| Formula | Symmetry | System | Method | Tensile modulus at low strain [GPa] |
|---|---|---|---|---|
| ZnTe (zinc telluride) | F4̄3m, cubic | tensile axis ∥ [111], all other σij = 0 | DFT-r2SCAN | 83 |